Simulation summary

Sn3Si5 (P-43m), +2.4% uniaxial strain along [111]; MACE-MPA-0 (machine-learned potential); lowest optical phonon at the zone centre (negative if imaginary): 79.36 cm⁻¹
TmCr₆Sb₆ (Cmcm, #63); PBE; formation energy: 0.05 eV/atom
ordered Ge₀.₃Si₀.₇ (Cm, #8), (100) in-plane biaxial strain of +1%; GFN1-xTB (tight binding); hole mass (harmonic mean over directions): 0.237 m_e; energy relative to the unstrained cell: 2.185 meV/atom; mean in-plane stress, positive in tension: 1.518 GPa
W₃MoS₄Se₄ (Pm, #6), +1.5% strain along the [010] axis, no transverse cell relaxation; GFN1-xTB (tight binding) (remark: doubtful); electron effective mass: 0.95 m_e
B2 RbBr; rSCAN; formation energy: -2.03 eV/atom [measured: RbBr (Fm-3m): formation enthalpy -389.2 kJ/mol (298 K)]
Mg₂Pd (P6₂22, #180); LDA; density of states within about 0.4 eV of the Fermi level: 0.360 states/eV per atom
VWC₂ (P6̄m2, #187), shear strain of +6.75% between the [11̄00] and [0001] directions; r2SCAN (remark: doubtful: it includes the strain energy of another functional's geometry); energy relative to the unstrained cell: 23.19 meV/atom
TaP (P-6m2), +1.2% biaxial strain in the (0001) plane; PBE; density of states within about 0.2 eV of the Fermi level: 0.164 states/eV per atom; mean Fermi velocity: 4.011 10⁵ m/s; energy relative to the unstrained cell: 4.059 meV/atom; mean in-plane stress, positive in tension: 3.503 GPa
GaAlNAs (Cm, #8), Cm-ordered, unlike-pair fraction 50%; TPSS (remark: doubtful: it includes the strain energy of another functional's geometry); formation energy: -0.48 eV/atom
BaPI (Cc), +2.4% biaxial strain in the (100) plane; SevenNet-l3i5 (machine-learned potential); volume: 38.0 Å³/atom
Lu₂Sc₂Si₃ (P6̄m2, #187), at 6 GPa; PBEsol; volume: 22.7 Å³/atom
NbTa₂ (P3̄m1, #164); PBEsol; volume: 17.6 Å³/atom